Calculated properties

Compound	Symmetry	Case	Functional	Remark	Result	experiment
Sr₂NiZn	R3m	-	r2SCAN+rVV10	-	net magnetic moment μ 0.00 μ_B/atom	-
CaNi4In6	P-6m2	(10-10) surface, no spin	DFT (r2SCAN)	-	surface energy γ 0.94 J/m^2	-
Na₂CuAs	Cmcm	-	r2SCAN+rVV10	-	E_form -0.45 eV per atom	-
Ti₅S₂	C2/c	-	DFT (r2SCAN)	-	net magnetic moment μ 0.00 μ_B/atom	-
Al₂CTe	I4̄2d	-	hybrid DFT (HSE06)	-	theoretical Eg^dir 1.40 eV	-
ZrNbC₂	R3̄m	-	DFT (r2SCAN)	-	density 7.15 g/cm^3; formation energy ΔEcp relative to the most competing phases -4 meV/atom; cohesive energy (E_coh) 7.67 eV per atom; DOS at the Fermi level 0.31 per eV per atom	-
Mn₃Se₂S₄	P2₁/c	(101̄) slab	DFT (r2SCAN)	may be polar	surface energy γ 0.56 J/m^2	-
La₂Mn₂O₃S₂	I4/mmm	-	r2SCAN with spin-orbit coupling in second variation	-	r2SCAN orbital moment on the atom with the largest magnetic moment -0.001 μ_B	-
MgTi₂O₄	R3m	(101̄1) slab	DFT (r2SCAN)	-	surface energy γ 1.51 J/m^2	-
calcium scandium oxide	Pnma	-	SCAN	-	density 3.95 g/cm^3	density = 3.89 g/cm³
RbSr₂Nb₃O₁₀	P4/mmm	-	derived from DFT (r2SCAN)	-	Eg (r2SCAN starting point of G0W0) 2.06 eV	-
hexagonal UPt₃	-	(0001) slab	DFT (r2SCAN)	-	E_vac − EF 4.28 eV	-
Pb₂PtO₄	Pbam	-	r2SCAN+rVV10	-	theoretical band gap Eg 0.49 eV	-
Sr3(BO3)2	R-3c	-	DFT (r2SCAN)	-	bulk modulus 79 GPa	-
CaTiN₂	I4₁/amd	-	DFT (r2SCAN)	-	E_form -1.43 eV per atom	-
BaCaTe4	I422	(112) surface	DFT (r2SCAN)	-	surface energy γ 0.30 J/m^2	-